DFT results

formula, space group, system, method, remark, result
Ca4SnP, "P4/mmm, tetragonal", -, PBEsol, -, DOS within ~0.2 eV of E_F 0.437 states/eV per atom; G_H 22.39 GPa; Young's modulus E in the Hill approximation 56.48 GPa; second-order elastic constant C11 68.48 GPa; second-order elastic constant C12 32.90 GPa; second-order elastic constant C13 16.72 GPa
SrCuNiP2(100), "I-4m2, tetragonal", 6.0 Å film, HSEsol, doubtful, DOS within ~0.2 eV of E_F 0.397 states/eV per atom